Simulation summary

- PtSi4 in P4/nbm, (101) surface, 5.4 Å film: PBEsol (remark: doubtful: it includes the strain energy of another functional's geometry) surface formation energy 1.1 J m⁻²
- (110)-oriented zincblende AlSb surface, 13.2 Å film: PBE surface formation energy 0.5 J m⁻²